Simulation summary

quartz (SiO2) in P3221, iron interstitial (Fe(i)), charge +1, spin 3/2, about C2 symmetry, nucleus: O with 2 Si at 1.64 to 1.65 Å and 1 Fe at 2.11 Å, 2.11 Å from the atom with the most spin, mean of 2 alike | PBEsol on HSE06 geometries | isotropic hyperfine interaction with the oxygen-17 nucleus: -6.81 MHz | ¹⁷O dipolar hyperfine coupling T (A∥ = a_iso + 2T): -1.21 MHz | ¹⁷O CQ: -4.52 MHz | atomic spin population (Voronoi partitioning): 0.032 electrons
polar orthorhombic HfO2 in Pca21, interstitial oxygen (O(i)), charge +1, spin 1/2, about C1 symmetry, nucleus: O with 3 Hf at 2.06 to 2.16 Å, 3.38 Å from the atom with the most spin | PBEsol on HSE06 geometries (remark: this charge is never the stable one; the electron may be partly the host's own) | isotropic hyperfine interaction with the oxygen-17 nucleus: -3.95 MHz | ¹⁷O dipolar hyperfine coupling T (A∥ = a_iso + 2T): -5.56 MHz | ¹⁷O CQ: 1.68 MHz | atomic spin population (Voronoi partitioning): 0.034 electrons